Q: What does r2SCAN+D3(BJ) give for trigonal Sn₂Zr₂S₅Se₂Te [P3m1] (periodic 2/2 multilayer)?
A: The electronic DOS in a window of about ±0.4 eV centered on the Fermi energy is 0.157 states/eV per atom.

Task: estimate the DFT (r2SCAN) result for orthorhombic Rh₂SrB₂ [Fddd].
Answer: electronic DOS in a window of about ±0.4 eV centered on the Fermi energy 0.222 states/eV per atom

Q: What does DFT (PBEsol) give for TiVN2 [R-3m] (2 + 2 superlattice)?
A: The electronic DOS in a window of about ±0.4 eV centered on the Fermi energy is 0.604 states/eV per atom.

Task: estimate the OFR2 result for trigonal TaZrSTe₃ [P3m1].
Answer: electronic DOS in a window of about ±0.4 eV centered on the Fermi energy 0.449 states/eV per atom

Q: What does WC give for cubic GaNiRuLi [F4̄3m]?
A: The electronic DOS in a window of about ±0.4 eV centered on the Fermi energy is 0.976 states/eV per atom.

Task: estimate the DFT (r2SCAN) result for rhombohedral InZr₂N [R3̄m].
Answer: electronic DOS in a window of about ±0.4 eV centered on the Fermi energy 0.409 states/eV per atom

Q: What does hybrid DFT (HSE06) give for orthorhombic PtRuMo₂Si₂ [Pmc2₁] (periodic 1/1 multilayer)?
A: The electronic DOS in a window of about ±0.4 eV centered on the Fermi energy is 0.501 states/eV per atom.

Task: estimate the WC result for Hf2GaC [R-3m].
Answer: electronic DOS in a window of about ±0.4 eV centered on the Fermi energy 0.304 states/eV per atom